When CSi9 (I-4) is calculated with DFT-r2SCAN (remark: without LO-TO splitting), the top zone-centre optical mode is 688 cm⁻¹.
We ran DFT-r2SCAN on BaSiZn3 (R3m) and found that its density is 5.213 g/cm³, its mean nearest-neighbour distance is 2.656 Å, its lattice parameter a is 6.619 Å, its unit-cell edge length c is 9.105 Å and its average Zn-site bond length (4 nearest neighbors) is 2.557 Å.
When Ga4AlAs2P3 (Imm2) is calculated with DFT-r2SCAN (remark: without LO-TO splitting), the top zone-centre optical mode is 429 cm⁻¹.
We ran DFT-HSE06 on In4OSTe4 (Imm2) (remark: doubtful: the cell and its end members may not have kept one structure) and found that its ΔE_mix vs. I41md In2STe2 and I41md In2OTe2 is 0.728 meV/atom.
When Cu2SnTi (I4/mmm) is calculated with DFT-PBEsol, the bulk resistivity × MFP, directional mean is 10.56 10⁻¹⁶ Ω m², the (ρλ)_ab is 10.95 10⁻¹⁶ Ω m², the ρλ along the c-axis is 9.848 10⁻¹⁶ Ω m², the Poisson's ratio (Hill) is 0.404, the polycrystalline longitudinal elastic wave velocity vl is 4.393 km/s and the transverse acoustic velocity vT in polycrystalline form is 1.762 km/s.
We ran DFT-r2SCAN on HgAu2ZnGa (P3m1) (remark: without LO-TO splitting) and found that its top zone-centre optical mode is 164 cm⁻¹.
When BaGePd2 (R-3m) is calculated with DFT-PBEsol, the formation energy is -0.7 eV/atom.
When CdHg2S4Zn (Cm) (-0.5% uniaxial strain along [100]) is calculated with TASK, the computed smallest direct gap is 1.455 eV.
We ran DFT-r2SCAN on Zr2CuGe (P4/mmm) (on the lattice of Ti2CuGe) and found that its mean nearest-neighbour distance is 2.732 Å and its average Zr-site bond length (12 nearest neighbors) is 2.750 Å.
When CuRhScSi2 (F222) is calculated with DFT (LDA), the density of states N(E) averaged over approximately EF ± 0.4 eV is 0.580 states/eV per atom.
We ran HSE03 on Cl4Cu2Fe (I-42m) and found that its harmonic mean of the directional hole effective masses is 2.392 m_0 and its largest on-site spin moment is 3.589 Bohr magnetons.
When AsIn4P3 (P3m1) is calculated with PET-OMat-S (machine-learned potential), the C44 is 25.13 GPa, the Poisson's ratio (Hill) is 0.272, the HV (empirical estimate) is 4.423 GPa, the polycrystalline longitudinal elastic wave velocity vl is 4.420 km/s, the transverse acoustic velocity vT in polycrystalline form is 2.475 km/s and the Debye temperature from elastic constants is 272.6 K.